First-principles data

crystal & case & theory & remark & result \\
\hline
gaseous SnHEt3⁺ & doublet, cation of: triethylhydridotin & ωB97X-D3(BJ) & - & lowest Hirshfeld spin population on one ethyl ligand 0.04; highest Hirshfeld spin population on one ethyl ligand 0.73 \\
V_C near the interface of SiO2 on the polar faces of 4H-SiC & depth 5.8 Å in 4H-SiC from interface 2, C-face (000-1) 4H-SiC/SiO2, 4-fold Si-coordinated site & TASK & one site in one model; shallow levels aren't counted & stable charge state in the p-type limit (EF at the top of the 4H-SiC valence band) 2 e; stable defect charge in the n-type limit (EF = E_CBM) of 4H-SiC -2 e \\
dissociation of RuF(CO)⁺ into RuF⁺ and CO in the gas phase & - & ωB97M-V//ωB97X-D3(BJ) & not checked against measurements; a ground state's spin is unsure & 0 K dissociation energy 1.42 eV \\
the gas-phase reaction SiBr3 → SiBr2 + Br & - & a collision-limit estimate on r2SCAN-D4//PBE0-D3(BJ) & not checked against measurements & upper-bound log10 k(p→∞) at 200 °C, with k in s⁻¹ -10.1; upper-bound log10 k(p→∞) at 300 °C, with k in s⁻¹ -5.5; upper-bound log10 k(p→∞) at 400 °C, with k in s⁻¹ -2.3 \\
organosilicate glass (SiCOH) with one methyl group to three Si (modelled as Si30C10O55H30) & one Kr atom, at one cell's lowest site, centred 2.62 Å from the nearest atom of the undisturbed glass, closest contact Kr to H 2.92 Å, at rest & r2SCAN+rVV10 & the glass is a bond-switching model & harmonic wavenumber ν̃ of the highest-frequency guest mode in a rigid glass matrix 60 1/cm; 2nd largest harmonic wavenumber of the guest species with the host immobilized 40 1/cm; ω_harm of the guest (3rd highest mode, fixed host) 20 1/cm \\
Ru(C5H7O2)(CO)2 adsorbed on ruthenium (10-11) & acac: acetylacetonate & r2SCAN+rVV10//rev-vdW-DF2 & the same calculation in rev-vdW-DF2 missed its lab check & formation energy ΔEf with respect to solid ruthenium and gaseous CH4, H2O and H2 6.22 eV \\
Si (elemental silicon) & substitutional Zn atom (Zn_{Si}), charge 0, spin 1, about C3v symmetry, nucleus: Si with 4 Si at 2.36 to 2.37 Å, 5.94 Å from the atom with the most spin, mean of 6 alike & HSE06 hybrid DFT & the ground state is unsure; sensitive to the k-mesh; the isotropic part lacks core polarization & ²⁹Si isotropic hf coupling (Axx + Ayy + Azz)/3 -5.81 MHz; silicon-29 dipolar hyperfine coupling constant (A∥ − A_iso)/2 -2.44 MHz \\
amorphous Si3N4 with 4.3 × 10¹⁴ F/cm² and 4.3 × 10¹⁴ NH/cm² & reaction N-H* + HfCp(NMe2)3 → N-Hf(C5H5)(NMe2)2* + HNMe2 (HfCp(NMe2)3 = (cyclopentadienyl)tris(dimethylamido)hafnium), 1.16 nm² supercell, gas pressure 10 Pa & transition-state theory on r2SCAN+rVV10 & this method missed its lab check on sticking probabilities; crowded by its periodic images; its edge-sharing tetrahedra may be unusually reactive; one patch of a glass that a learned potential made; other bonds change too; the adsorbed molecule has a nearly broken bond; the slab has a lower form & log10(r_net / s⁻¹) per site at 150 °C, competing reactions neglected -1.4; log10(r_net / s⁻¹) per site at 250 °C, competing reactions neglected -2.3; log10(r_net / s⁻¹) per site at 350 °C, competing reactions neglected -2.9; log10(r_net / s⁻¹) per site at 450 °C, competing reactions neglected -3.3 \\